First-principles data

Compound & Symmetry & Case & Theory & Result \\
\hline
SrCaTa2O6 & Imm2 & -1.2% biaxial strain in the (001) plane & r2SCAN & volume 13 Å³ per atom \\
C3Hf2Mo2 & R3m & +1% biaxial strain parallel to (11-20) & PET-MAD-S 1.6 (machine-learned potential) & volume 13 Å³ per atom \\
MoS4Zr & P-6m2 & - & PBE+D3(BJ) & lowest zone-center optical phonon frequency (negative if imaginary) 26.53 cm^-1 \\
Ba2YTaO6 & Fm-3m & - & r2SCAN & formation energy per atom -3.5 eV/atom \\
MoS2 & - & nanosheet, uniaxial strain εxx = -1.5%, x ∥ shortest lattice vector & r2SCAN & average electron effective mass 0.44 m0 \\
Cu6Sn5 & C2/c & biaxially strained by +2% in the (001) plane, cell otherwise fixed & PBEsol & density of states within about 0.4 eV of the Fermi energy 0.347 states/eV per atom; total energy per atom referenced to zero strain 8.549 meV per atom; mean in-plane stress (negative in compression) 3.959 GPa \\
C3GePb4 & Amm2 & - & PET-OMAD-S (machine-learned potential) & volume 21 Å³ per atom \\
HfNi2O6Ti & R3 & - & mBJ & net spin moment 0.4 μB/atom \\
SnZn4S3Se2 & R3m & - & LAK & direction-averaged hole mass mh (harmonic mean) 0.462 m0 \\
AsIn5P4 & R3m & +2.25% [0001]/[1-100] shear strain & PBEsol & total energy per atom referenced to zero strain 1.126 meV per atom; tangential stress 0.605 GPa \\
MgCd2ZnTe4 & I-4 & -0.5% biaxial strain in the (001) plane & PET-OMat-S (machine-learned potential) & total energy per atom referenced to zero strain 0.232 meV per atom; mean in-plane stress (negative in compression) -0.212 GPa \\
CoIrSi2 & P21 & biaxially strained by +3.6% in the (001) plane, cell otherwise fixed & PBEsol & average nearest-neighbor distance 2.397 Å; shortest Co–X distance (X in the first shell) 2.340 Å; largest Co–ligand distance in the first coordination shell 2.982 Å \\